Calculated properties

Al12Ga in R-3 | r2SCAN meta-GGA | incompressibility 90 GPa
HgV2O6 in C2/m | r2SCAN+U | incompressibility 33 GPa
Ti2Ba3O6Br in P4/nmm | r2SCAN+rVV10 | incompressibility 76 GPa
Sc22MnGdTe12Se24 in Pmm2 | r2SCAN+rVV10 | incompressibility 47 GPa